Calculated properties

WPt5 (space group P4/mmm) | PET-OMat-S (machine-learned potential) | E_f -0.2 eV atom⁻¹
V2CrS4Se2 (space group P3m1) | rMS-RPBEl | total magnetic moment per atom 0.2 Bohr magnetons per atom
AgGaSTe (space group R3m, rhombohedral) | r2SCAN+rVV10 (remark: doubtful: it includes the strain energy of another functional's geometry) | E_f -0.2 eV atom⁻¹
AsOF (space group P2₁, monoclinic), P21 before optimization | PBEsol+D3(BJ) | Hill-averaged shear modulus GH 12.40 GPa | Hill-averaged Young's modulus 31.62 GPa | polycrystalline Poisson's ratio ν (Hill average) 0.275
Sc₅Fe₄Ga (space group P4/mmm, tetragonal) | vdW-DF2 | spin polarization P close to the Fermi level -49.15 % | maximum local spin moment 1.411 Bohr magnetons
YCoIn₅ (space group P4/mmm, tetragonal), uniaxial [001] strain of +1.6% | BLYP | calculated band gap Eg 0.0 eV
Al3B4P5As2 (space group Imm2), +1.5% biaxial strain in the (010) plane | DFT-r2SCAN | unit-cell parameter a 3.543 angstrom | unit-cell edge length b 3.479 angstrom | c-axis lattice parameter 36.61 angstrom | mass density 3.156 g/cm³ | average nearest-neighbor distance ⟨dNN⟩ 2.165 angstrom | minimum first-shell coordination distance d_min of Al 2.307 angstrom
cubic spinel MgV₂O₄ | DFT-PBEsol (remark: not the ground state) | mass density 4.343 g/cm³ | average nearest-neighbor distance ⟨dNN⟩ 1.965 angstrom | unit-cell parameter a 8.348 angstrom | mean V-site bond distance (CN = 6) 2.010 angstrom [lab value: density 4.31 g/cm³ (magnesiocoulsonite), a = 8.413 Å (spinel)]
Ga2STe2 (space group Imm2), -0.75% biaxial strain in the (100) plane | TASK | effective mass of electrons 0.33 m0
alpha-B₂O₃, uniaxial [0001] strain of -3% | DFT (LDA) | effective mass of electrons 1.74 m0
Ge4SSe2Te (space group R3m) | DFT (LDA) (remark: doubtful: it relaxed to a cell whose proportions differ from the given one's by over 8%) | hole conductivity effective mass (directional harmonic mean) 0.162 m0
Ru₂In₃Pb (space group Pmmm, orthorhombic) | r2SCAN+SOC | V/N 22 A^3/atom
CaFeNiSi₂ (space group I4̄m2, tetragonal), ε_biax = -1% in the (001) plane | DFT-r2SCAN | lattice strain Δd/d0 of the (001) planes 0.794 %
Ga₂Al₂NP₃ (space group P3m1, trigonal) | DFT-HSE06 | calculated band gap Eg 0.9 eV
Cd4MgHgSe4Te2 (space group Pmm2), at 1.5 GPa | DFT-HSE06 | calculated band gap Eg 1.2 eV
Cu₆SnO₈ (space group Fm3̄m, cubic) | DFT-PBEsol | calculated band gap Eg 0.0 eV
Mg₂Al₂Se₅ (space group P3̄m1, trigonal), under an applied pressure of 2 GPa | HSE06+D3 | relative volume change -4.747 %
ZrPt₂Si₂ (space group I4/mmm, tetragonal) | DFT-PBEsol | V/N 16 A^3/atom
CsGdSe₂ (space group P6₃/mmc, hexagonal), constrained to the CsGdS₂ lattice | DFT-PBEsol | total magnetic moment per atom 1.8 Bohr magnetons per atom
C₂₀H₁₄N₄ (space group P1̄, triclinic), under an applied pressure of 6 GPa | HSE06+D3 | calculated Eg (direct) 2.580 eV
Sc4Co2PdZn (space group R-3m), spins alternating (0001) planes | DFT-r2SCAN | DOS near EF (about ±0.4 eV) 0.635 states/eV per atom | maximum local spin moment 1.250 Bohr magnetons
Ti₃Ni₂Zn (space group P4/mmm, tetragonal), +2.25% shear, axes [001] and [110] | PET-OMat-S (machine-learned potential) | energy difference ΔE with respect to the unstrained lattice 1.240 meV per atom | σ_shear 1.240 GPa
Ba2N6IBr (space group Pm) | DFT-r2SCAN | V/N 22 A^3/atom
Mn₄CoNi₇Al₄ (space group P4̄3m, cubic) | SevenNet-0 (machine-learned potential) | E_f -0.4 eV atom⁻¹